formula; space group; case; theory; remark; result
bare, unpassivated amorphous InGaZnO4; -; "C atom (bonded to H, 2 C and Ru; one of 8 alike) of intact adsorbed Ru(EtCp)2, surface coverage 0.86 nm⁻²"; PBEsol ΔSCF on r²SCAN+rVV10 geometries; "not checked against measurements; one small patch, and a learned potential made the glass; a bond of the surface opens"; core-level C 1s binding-energy shift (relative to C bonded to H, 2 C and Ru in gaseous Ru(EtCp)2, a mean over 8 such atoms) 1.25 eV
(0001)-oriented wurtzite-phase ZnO, surface-hydroxylated to 5.6 bridging OH groups/nm²; -; "C atom (bonded to 3 H and N; C-N 1.45 Å; one of 4 alike) of intact adsorbed Hf(NMe2)4, surface coverage 0.92 nm⁻²"; r²SCAN ΔSCF on r²SCAN+rVV10 geometries; "not checked against measurements; the slab has an unscreened polarization field; a bond of the surface opens"; "carbon 1s core-electron binding-energy shift relative to C bonded to 3 H and N in gaseous Hf(NMe2)4, averaged over 8 such atoms -2.64 eV; C 1s ΔEi, initial-state part, relative to C bonded to 3 H and N in gaseous Hf(NMe2)4, averaged over 8 such atoms -1.69 eV; ΔEFS for C 1s relative to C bonded to 3 H and N in gaseous Hf(NMe2)4, mean of 8 such atoms -0.95 eV"
SiO2 on a 4H-SiC(1-100) substrate; -; "C atom (bonded to 4 Si at 1.84 to 1.92 Å; 3.1 Å from the defect's centre; 1.9 Å into the 4H-SiC from the interface) at a C vacancy (charge +2; 3.7 Å into the 4H-SiC from the interface) in a stack"; HSE06 ΔSCF; "atoms' shifts narrowly missed their lab check; one small model of the interface"; C 1s CLS vs. the same atom with the defect absent 1.13 eV
bare Cu(111); -; "C atom (bonded to 3 H and C; 3.5 Å above the adsorbate-free surface's top heavy atom; one of 2 alike) of intact adsorbed dicobalt hexacarbonyl tert-butylacetylene, coverage 0.67 per nm²"; RPBE ΔSCF on r²SCAN+rVV10 geometries; "not checked against measurements; partly dissociated, with a bond stretched by over 18%"; core-level C 1s binding-energy shift (relative to C bonded to 3 H and C in gaseous CCTBA, after adding the adsorbate-free surface's work function) -1.75 eV
Si(111), with one CH3 on each top Si atom; -; "C atom (in C2H4; bonded to 2 H and C, and to Si of the surface) of reacted C2H4 (turned into C3H7 (with CH3 from the slab, on Si)), coverage 0.87 per nm²"; PBEsol ΔSCF on r²SCAN+rVV10 geometries; "not checked against measurements; other products may be lower"; ΔBE(C 1s) vs. C bonded to 2 H and C in C2H4(g) -2.85 eV
(101) surface of α-cristobalite SiO2 bearing 2.4 trimethylsiloxy and 2.4 OH groups per square nanometer; -; "C atom (in a molecule with no bond to the surface; bonded to N and 2 C; C-N 1.35 Å, C-C 1.40 to 1.41 Å) of intact adsorbed benzotriazole, surface coverage 0.61 nm⁻²"; HSE06 ΔSCF on r²SCAN+rVV10 geometries; "not checked against measurements; one of several forms of this termination"; core-level C 1s binding-energy shift (relative to C bonded to N and 2 C in gaseous benzotriazole, 1.36, 1.39 and 1.41 Å from its heavy neighbours) -0.81 eV
Ru(0001), with a quarter layer of O in hcp hollows (2×2); -; "C atom (in C14H17Ru; bonded to 2 H and C, and to 2 Ru of the surface) of the adsorbed product of the step Ru(EtCp)2 → C14H17Ru* + H* (Ru(EtCp)2 dissociates at a C-H bond of an ethyl's CH3), coverage 0.99 per nm²"; RPBE ΔSCF on r²SCAN+rVV10 geometries; "not checked against measurements; the product may have lower forms"; core-level C 1s binding-energy shift (relative to C bonded to H, 2 C and Ru in gaseous Ru(EtCp)2, the lower in binding energy of 2 such, after adding the adsorbate-free surface's work function) -1.09 eV
bare MgO(100) surface; -; "C atom (in C5HF6O2; bonded to H and 2 C) of reacted hexafluoroacetylacetone (enol) (split into C5HF6O2 (on Mg) and H (on O)), surface coverage 0.71 nm⁻²"; HSE06 ΔSCF on r²SCAN+rVV10 geometries; "not checked against measurements; other products may be lower; less sure, as electrons probably drifted into a level that the hole pulls down"; C 1s binding energy minus that of C attached to H and 2 C in gas-phase hexafluoroacetylacetone -2.33 eV
bare cubic TaN(100), distorted; -; C atom (bonded to 3 H and Al, and to Ta of the surface) of intact adsorbed AlMe2(OiPr), coverage 0.65 per nm²; PBEsol ΔSCF on r²SCAN+rVV10 geometries; "not checked against measurements; the thin slab distorts; the surface is metastable, as it has a lower form; the slab is probably too thin, so it may be 0.4 eV off"; core-level C 1s binding-energy shift (relative to C bonded to 3 H and Al in gaseous AlMe2(OiPr), 1.95 Å from its heavy neighbour, after adding the adsorbate-free surface's work function) -1.63 eV
adsorbate-free Mo(110); -; "C atom (in C10H9Ni; bonded to H and 2 C, and to 2 Mo of the surface) of reacted NiCp2 (split into C10H9Ni (on Mo) and H (on Mo)), surface coverage 0.89 nm⁻²"; RPBE ΔSCF on r²SCAN+rVV10 geometries; "not checked against measurements; other products may be lower"; work-function-corrected C 1s binding energy shift vs. C with 4 bonded H neighbours in CH4 vapour (Φ of the adsorbate-free surface added) -2.39 eV
bare C54-TiSi2(001); -; C atom (bonded to 3 H, and to Si of the surface) of intact adsorbed CH3, coverage 0.64 per nm²; r²SCAN ΔSCF on r²SCAN+rVV10 geometries; "not checked against measurements; the thin slab distorts; the surface is metastable, as it has a lower form"; "work-function-corrected C 1s binding energy shift vs. C with 4 bonded H neighbours in CH4 vapour (Φ of the adsorbate-free surface added) -2.76 eV; initial-state C 1s binding energy shift (vs. C bound to 4 H in gaseous CH4, work function of the adsorbate-free surface added) 0.89 eV; final-state (FS) term of the C 1s CLS (ref. C bound to 4 H in CH4 gas, adsorbate-free surface WF added) -3.65 eV"
ZrO2(-111) (monoclinic, clean surface); -; "C atom (in C6H18N3Zr; bonded to 3 H and N; C-N 1.46 Å) of reacted Zr(NMe2)4 (split into C6H18N3Zr (on O and Zr) and C2H6N (on Zr)), surface coverage 0.75 nm⁻²"; HSE06 ΔSCF on r²SCAN+rVV10 geometries; "not checked against measurements; other products may be lower"; C 1s core-level binding-energy shift relative to C bonded to 3 H and N in gaseous Zr(NMe2)4, averaged over 8 such atoms -0.93 eV
dimerized (100) face of Si0.5Ge0.5, each dimer carrying OH on its silicon atom and H on its germanium atom, with the OH groups zigzagging from side to side along the row; -; "C atom (in C2H5; bonded to 3 H and C) of reacted ZnEt2 (split into C2H5Zn (on Ge and O) and C2H5 (on Si)), surface coverage 0.82 nm⁻²"; r²SCAN ΔSCF on r²SCAN+rVV10 geometries; "not checked against measurements; one random arrangement of the alloy; other products may be lower"; "core-level C 1s binding-energy shift relative to C bonded to 3 H and C in gaseous ZnEt2 -1.31 eV; initial-state part of the C 1s shift (relative to C bonded to 3 H and C in gaseous ZnEt2) 0.44 eV; final-state (screening) component of the C 1s core-level shift relative to C bonded to 3 H and one C neighbour in gaseous diethylzinc -1.75 eV"
bare monoclinic HfO2(-111); -; "C atom (in C8H24N4Ta; bonded to 3 H and N; one of 8 alike) of the adsorbed product of the step Ta(NMe2)5 → Ta(NMe2)4* + NMe2*, coverage 0.76 per nm²"; PBEsol ΔSCF on r²SCAN+rVV10 geometries; "not checked against measurements; the product may have lower forms"; ΔEb C 1s relative to C bonded to 3 H and N in PDMAT vapor 0.20 eV
4H-SiC; P63mc; Al on Si's site next to interstitial H, 4H polytype, charge 0, on the Si site with 4 C at 1.88 to 1.89 Å, atom: C with 3 Si at 1.85 to 1.87 Å and 1 Al at 1.90 Å, 1.9 Å from the defect; r²SCAN ΔSCF; such values missed their lab check; "C 1s BE shift referenced to the same crystallographic site in the pristine host -0.51 eV; C 1s core-level binding energy shift relative to the average over C sites in the perfect crystal -0.54 eV; initial-state contribution to the C 1s core-level shift relative to the same site in the perfect crystal -0.55 eV; screening contribution to the C 1s binding-energy shift with respect to the corresponding site in the pristine crystal 0.04 eV"
adsorbate-free Ta(110); -; "C atom (in C2H2; bonded to H and C, and to 3 Ta of the surface; one of 2 alike) of reacted C2H4 (split into C2H2 (on Ta) and 2 × H (on Ta)), surface coverage 0.81 nm⁻²"; RPBE ΔSCF on r²SCAN+rVV10 geometries; "not checked against measurements; other products may be lower"; work-function-corrected C 1s BE shift (adsorbate-free surface Φ added) relative to C bonded to 2 H and C in gas-phase C2H4 -2.65 eV